{"compound": "CHCHCCO* dissociation into CHCHC* and CO* on Ru(10-15)", "method": "r²SCAN+rVV10//rev-vdW-DF2", "remark": "the same calculation in rev-vdW-DF2 missed its lab check", "forward barrier E_a,fwd, referenced to the adsorbed reactant [eV]": 0.70}